Simulation summary

compound	space group	case	observed	functional	result
BaZnO2	I-42d	-	-	DD-r2SCANH with spin-orbit coupling	bandgap difference (lowest direct − fundamental, DD-r2SCANH) 0.00 eV
LiGaRh4O8	F-43m	-	-	DFT-r2SCAN	V/N 10.9 Å3/atom
Ti5W4Os3Cu6	P4mm	-	-	DFT-PBE	computed band gap 0.00 eV
SrCoO2	Cmcm	-	-	DFT-HSE06	HSE06 band gap 3.53 eV
LaLuS3	Cmcm	-	-	DFT-HSE06	computed band gap 1.54 eV
U2SnN2	I4/mmm	-	-	DFT-r2SCAN	density 10.70 g/cm3; decomposition energy (negative if stable) -58 meV per atom; atomization energy per atom 6.07 eV atom⁻¹; Fermi-level density of states 0.90 per eV per atom
iron phosphate	C2	-	FePO4 (α, trigonal, P3121): density 3.02 g/cm³	r2SCAN+U	density 2.16 g/cm3; decomposition energy (negative if stable) 41 meV per atom
Zr2CH	P3m1	-	-	DFT-PBE	enthalpy of formation -0.72 eV atom⁻¹
MnTaO3F	P4_1	element: Mn	-	PBEsol+U+V (U and V by linear response)	highest PBEsol+U+V on-site magnetic moment 4.13 Bohr magnetons
MgBe2Se3	C2	-	-	DFT-r2SCAN	density 3.88 g/cm3; decomposition energy (negative if stable) 53 meV per atom; atomization energy per atom 3.88 eV atom⁻¹
GaAlTe2	Pna21	-	-	DFT-r2SCAN	V/N 33.0 Å3/atom
alpha-diselenium dibromide	-	-	-	r2SCAN+D4	enthalpy of formation -0.10 eV atom⁻¹
Na2PO3	P-31m	-	-	r2SCAN+rVV10	V/N 11.7 Å3/atom
NiFe2O4	Imma	-	NiFe2O4 (inverse spinel, Fd-3m): ordered moment 4.73 μB (for Fe, octahedral B site, neutron diffraction)	r2SCAN+U	highest magnetic moment on any atom 3.96 Bohr magnetons
NbSe2Cl2	C2/m	-	-	vdW-DF-cx	density 4.64 g/cm3; decomposition energy (negative if stable) -2 meV per atom
w-aluminum nitride	-	-	-	DFT-HSE06	magnetization M 0.00 μB per atom